DFT results

Within r2SCAN, CdHg2O5Zn2 (space group R3m, No. 160) is found to have an a-axis length of 3.378 Å, a unit-cell parameter c of 44.51 Å, a density ρ of 8.203 g/cm^3 and an average distance from each atom to its closest neighbor of 2.043 Å.
In the lab, O2Si (quartz, P3121) at ambient pressure shows a refractive index of 1.553 (at 589.3 nm, 293 K). In the lab, O2Si (α-quartz, P3121) at ambient pressure shows an exciton binding energy of 0.6 eV (single crystal, approximate, absorption edge minus first exciton peak). Within HSE06+BSE, alpha-quartz O2Si (space group P3221, No. 154) (at p = 3 GPa) is found to have an Eb (lowest direct exciton) of 1.090 eV and a RI at 589 nm (incl. excitons) of 1.629.
Within PET-OMAD-S (machine-learned potential), Al3RuZr2 (space group R-3m, No. 166) is found to have a bulk modulus B0 of 129 GPa.
Cd5PbTe6 (space group R3, No. 146) was studied in LDA (remark: doubtful: it includes the strain energy of another functional's geometry), where its formation energy per atom equals -0.3 eV atom⁻¹.
PdPt3Sn4 (space group Pm) was studied in LDA (remark: doubtful: it includes the strain energy of another functional's geometry), where its E_mix (ref. PdSn and PtSn, both Pnma) equals -7.387 meV per atom.
AlLa2Mg (space group P4/mmm, No. 123) was studied in MACE-MPA-0 (machine-learned potential), where its atomic volume equals 29 Å3/atom.
Ag2CdS4Sn (space group Pm, No. 6) (uniaxially strained by +4.5% along [100], zero transverse strain) was studied in PET-OMat-S (machine-learned potential), where its strain energy equals 11.50 meV per atom and its longitudinal stress in uniaxial tension (+) or compression (−) equals 3.125 GPa.
Within Stillinger-Weber (force field), HgS3SeZn3 (space group P3m1, No. 156) is found to have a Hill-averaged shear modulus GH of 29.58 GPa, a modulus of elasticity (Hill average) of 79.18 GPa, a single-crystal elastic constant C11 of 120.7 GPa, a single-crystal elastic constant C12 of 61.26 GPa, a single-crystal elastic constant C13 of 59.36 GPa and a single-crystal elastic constant C33 of 134.4 GPa.